RbIn2PuBr6 in No. 146
functional: r²SCAN+U
magnetic moment on the plutonium atom: 4.81 μ_B

MnNi5 in No. 189
functional: r2SCAN meta-GGA
magnetic moment on the manganese atom: 3.52 μ_B

Fe2Pd8Au in No. 12
functional: r2SCAN meta-GGA
magnetic moment on the iron atom: 3.54 μ_B
magnetic moment on the gold atom: 0.05 μ_B

Ti3WCo2 in P4/mmm
functional: r2SCAN meta-GGA
magnetic moment on the cobalt atom: 1.34 μ_B

Eu3Zn2Sb3O14 in No. 166
functional: r2SCAN meta-GGA
magnetic moment on the europium atom: 6.00 μ_B

Rb4La3PuSe8 in No. 166
functional: r²SCAN+rVV10
magnetic moment on the plutonium atom: 4.85 μ_B

Mn2Ni9Al in P4/mmm
functional: r2SCAN meta-GGA
magnetic moment on the manganese atom: 3.52 μ_B
magnetic moment on the aluminum atom: -0.05 μ_B

La4RhInGe4 in C2/m
functional: r2SCAN meta-GGA
magnetic moment on the rhodium atom: -0.04 μ_B

TaNiIrGa in No. 119
functional: r2SCAN meta-GGA
magnetic moment on the tantalum atom: 0.13 μ_B
magnetic moment on the nickel atom: 0.65 μ_B
magnetic moment on the iridium atom: 0.16 μ_B
magnetic moment on the gallium atom: 0.03 μ_B

MnFePd6 in No. 123
functional: r2SCAN meta-GGA
magnetic moment on the manganese atom: 4.14 μ_B
magnetic moment on the iron atom: 3.54 μ_B

RbPb2NpBr8 in P2/m
functional: r²SCAN+U
magnetic moment on the neptunium atom: 3.78 μ_B

Sr2LaMg2In2 in R-3m
functional: r2SCAN meta-GGA
magnetic moment on the strontium atom: 0.03 μ_B

RbPuOsO6 in No. 74
functional: r2SCAN meta-GGA
magnetic moment on the plutonium atom: 2.84 μ_B

KTl2CeCl6 in No. 14
functional: r²SCAN+U
magnetic moment on the cerium atom: 0.99 μ_B

Cs3Na2AgF9 in No. 164
functional: r2SCAN meta-GGA
magnetic moment on the silver atom: 0.53 μ_B

NaCu2SnF8 in No. 65
functional: r²SCAN+U
magnetic moment on the copper atom: 0.42 μ_B

KNaNpBr6 in P-31c
functional: r²SCAN+U
magnetic moment on the neptunium atom: 2.99 μ_B

Na3UI2Cl6 in No. 12
functional: r²SCAN+U
magnetic moment on the uranium atom: 1.17 μ_B

MnRhPd14 in No. 38
functional: r2SCAN meta-GGA
magnetic moment on the manganese atom: 4.18 μ_B
magnetic moment on the rhodium atom: 1.23 μ_B

MnCo2InN in No. 123
functional: r2SCAN meta-GGA
magnetic moment on the manganese atom: 2.93 μ_B
magnetic moment on the cobalt atom: 1.05 μ_B
magnetic moment on the indium atom: -0.08 μ_B

Ag2SnF7 in C2/c
functional: r2SCAN meta-GGA
magnetic moment on the silver atom: 0.33 μ_B

Nb2Co3Pt4 in No. 12
functional: r2SCAN meta-GGA
magnetic moment on the niobium atom: -0.15 μ_B

K5Np2F12 in No. 12
functional: r2SCAN meta-GGA
magnetic moment on the neptunium atom: 3.03 μ_B

Ba3Co4Sn16 in No. 139
functional: r2SCAN meta-GGA
magnetic moment on the cobalt atom: 0.33 μ_B